DFT results

Q: What does r²SCAN give for SnMoO4 [I41md]?
A: The fraction of incident sunlight absorbed by an opaque specimen is 81 %, the luminous transmittance T_lum for a 10 nm thin film is 95 %, the spectral width of the indefinite-permittivity range is 0.00 eV and the average interband dielectric loss factor ε″ over the 800–2500 nm band is 6.0.

Q: What does r²SCAN give for skutterudite rhodium triarsenide?
A: The fraction of incident sunlight absorbed by an opaque specimen is 54 %, the luminous transmittance T_lum for a 10 nm thin film is 20 % and the average interband dielectric loss factor ε″ over the 800–2500 nm band is 3.8.

Q: What does r2SCAN+U give for Sr₂NiO₃F [I4mm]?
A: The fraction of incident sunlight absorbed by an opaque specimen is 80 %, the luminous transmittance T_lum for a 10 nm thin film is 83 %, the spectral width of the indefinite-permittivity range is 0.06 eV and the average interband dielectric loss factor ε″ over the 800–2500 nm band is 7.1.

Task: estimate the r²SCAN result for scandium zinc nitride (Sc₃ZnN) [Imma].
Answer: fraction of incident sunlight absorbed by an opaque specimen 53 %, luminous transmittance T_lum for a 10 nm thin film 27 %, spectral width of the indefinite-permittivity range 0.00 eV and average interband dielectric loss factor ε″ over the 800–2500 nm band 21

Q: What does r²SCAN give for orthorhombic Cu2GeSe3 [Imm2]?
A: The fraction of incident sunlight absorbed by an opaque specimen is 68 %, the luminous transmittance T_lum for a 10 nm thin film is 54 %, the spectral width of the indefinite-permittivity range is 0.00 eV and the average interband dielectric loss factor ε″ over the 800–2500 nm band is 9.1.

Task: estimate the r2SCAN+rVV10 result for ordered Ba₀.₅Sr₀.₅As₂ [Pm].
Answer: fraction of incident sunlight absorbed by an opaque specimen 65 %, luminous transmittance T_lum for a 10 nm thin film 42 %, spectral width of the indefinite-permittivity range 0.00 eV and average interband dielectric loss factor ε″ over the 800–2500 nm band 7.8

Task: estimate the r²SCAN result for copper magnesium indium fluoride (CuMgInF₆) [P4₂nm].
Answer: fraction of incident sunlight absorbed by an opaque specimen 95 %, luminous transmittance T_lum for a 10 nm thin film 93 %, spectral width of the indefinite-permittivity range 0.00 eV and average interband dielectric loss factor ε″ over the 800–2500 nm band 0.77

Q: What does r²SCAN give for calcium gold scandium selenide (CaAuScSe₃) [P2₁/m]?
A: The fraction of incident sunlight absorbed by an opaque specimen is 69 %, the luminous transmittance T_lum for a 10 nm thin film is 51 %, the spectral width of the indefinite-permittivity range is 0.00 eV and the average interband dielectric loss factor ε″ over the 800–2500 nm band is 2.2.

Q: What does r²SCAN give for BaEuAg₂S₂F₂ [P4mm]?
A: The fraction of incident sunlight absorbed by an opaque specimen is 83 %, the luminous transmittance T_lum for a 10 nm thin film is 86 %, the spectral width of the indefinite-permittivity range is 0.00 eV and the average interband dielectric loss factor ε″ over the 800–2500 nm band is 0.99.

Task: estimate the r2SCAN+rVV10 result for Ba₄SnTeI₂ [P2/m].
Answer: fraction of incident sunlight absorbed by an opaque specimen 77 %, luminous transmittance T_lum for a 10 nm thin film 64 %, spectral width of the indefinite-permittivity range 0.00 eV and average interband dielectric loss factor ε″ over the 800–2500 nm band 4.4

Task: estimate the r2SCAN+rVV10 result for InTeSe₃ [P2₁/m].
Answer: fraction of incident sunlight absorbed by an opaque specimen 55 %, luminous transmittance T_lum for a 10 nm thin film 23 %, spectral width of the indefinite-permittivity range 0.09 eV and average interband dielectric loss factor ε″ over the 800–2500 nm band 6.7

Task: estimate the r²SCAN result for platinum gallium oxide (PtGaO₄) [I4₁md].
Answer: fraction of incident sunlight absorbed by an opaque specimen 74 %, luminous transmittance T_lum for a 10 nm thin film 82 %, spectral width of the indefinite-permittivity range 0.00 eV and average interband dielectric loss factor ε″ over the 800–2500 nm band 11

Task: estimate the r²SCAN result for CeReH9 [P63/mmc].
Answer: fraction of incident sunlight absorbed by an opaque specimen 79 %, luminous transmittance T_lum for a 10 nm thin film 86 %, spectral width of the indefinite-permittivity range 0.00 eV and average interband dielectric loss factor ε″ over the 800–2500 nm band 7.3

Q: What does r²SCAN give for scandium nickel phosphide (ScNiP) [P2₁/m]?
A: The fraction of incident sunlight absorbed by an opaque specimen is 52 %, the luminous transmittance T_lum for a 10 nm thin film is 24 %, the spectral width of the indefinite-permittivity range is 0.00 eV and the average interband dielectric loss factor ε″ over the 800–2500 nm band is 19.

Q: What does r2SCAN+rVV10 give for CsCuZrTeS₂ [Cmcm]?
A: The fraction of incident sunlight absorbed by an opaque specimen is 70 %, the luminous transmittance T_lum for a 10 nm thin film is 48 %, the spectral width of the indefinite-permittivity range is 0.00 eV and the average interband dielectric loss factor ε″ over the 800–2500 nm band is 1.3.

Task: estimate the r2SCAN+U result for strontium cobalt scandium oxide (Sr₂CoScO₆) [C2/m].
Answer: fraction of incident sunlight absorbed by an opaque specimen 77 %, luminous transmittance T_lum for a 10 nm thin film 58 % and average interband dielectric loss factor ε″ over the 800–2500 nm band 3.3

Task: estimate the r2SCAN+rVV10 result for SbS [P-3m1].
Answer: fraction of incident sunlight absorbed by an opaque specimen 53 %, luminous transmittance T_lum for a 10 nm thin film 18 %, spectral width of the indefinite-permittivity range 0.00 eV and average interband dielectric loss factor ε″ over the 800–2500 nm band 7.8

Q: What does r2SCAN+rVV10 give for ordered Ba₀.₅Ca₀.₅AgBi [P-3m1]?
A: The fraction of incident sunlight absorbed by an opaque specimen is 54 %, the luminous transmittance T_lum for a 10 nm thin film is 20 %, the spectral width of the indefinite-permittivity range is 0.00 eV and the average interband dielectric loss factor ε″ over the 800–2500 nm band is 6.9.

Q: What does r2SCAN+rVV10 give for potassium gallium tin telluride (KGaSnTe₃) [Cmcm]?
A: The fraction of incident sunlight absorbed by an opaque specimen is 66 %, the luminous transmittance T_lum for a 10 nm thin film is 42 %, the spectral width of the indefinite-permittivity range is 0.00 eV and the average interband dielectric loss factor ε″ over the 800–2500 nm band is 3.4.

Task: estimate the r²SCAN result for lanthanum magnesium gallium germanide (LaMgGaGe₂) [P3m1].
Answer: fraction of incident sunlight absorbed by an opaque specimen 49 %, luminous transmittance T_lum for a 10 nm thin film 22 %, spectral width of the indefinite-permittivity range 0.00 eV and average interband dielectric loss factor ε″ over the 800–2500 nm band 19

Q: What does r2SCAN+U give for quadruple perovskite CaCu₃Fe₄O₁₂ [Im-3]?
A: The fraction of incident sunlight absorbed by an opaque specimen is 68 %, the luminous transmittance T_lum for a 10 nm thin film is 55 % and the average interband dielectric loss factor ε″ over the 800–2500 nm band is 10.

Q: What does r²SCAN give for calcium yttrium aluminum nitride (CaY₂AlN) [P4/mmm]?
A: The fraction of incident sunlight absorbed by an opaque specimen is 56 %, the luminous transmittance T_lum for a 10 nm thin film is 25 %, the spectral width of the indefinite-permittivity range is 0.00 eV and the average interband dielectric loss factor ε″ over the 800–2500 nm band is 15.

Q: What does r²SCAN give for strontium silver phosphide (SrAgP) [P-6m2]?
A: The fraction of incident sunlight absorbed by an opaque specimen is 66 %, the luminous transmittance T_lum for a 10 nm thin film is 34 %, the spectral width of the indefinite-permittivity range is 0.00 eV and the average interband dielectric loss factor ε″ over the 800–2500 nm band is 1.6.

Task: estimate the r2SCAN+rVV10 result for barium bismuth arsenide (Ba₃BiAs) [Cmmm].
Answer: fraction of incident sunlight absorbed by an opaque specimen 68 %, luminous transmittance T_lum for a 10 nm thin film 46 %, spectral width of the indefinite-permittivity range 0.00 eV and average interband dielectric loss factor ε″ over the 800–2500 nm band 2.3